DFT results

formula & case & functional & result \\
\hline
gaseous TiH⁺ & triplet, cation of: titanium monohydride & ωB97X-D3(BJ) & interatomic distance d(Ti-H) 1.697 Å \\
gaseous TiH(NEt2)3 & - & PBE0-D3(BJ) & Ti-L bond length (L bound through H) 1.747 Å; Ti-L bond length (L bound through N) 1.877 Å; IAO net atomic charge on the central titanium atom 1.20 e; q(Ti) of the central atom from Bader analysis 2.03 e \\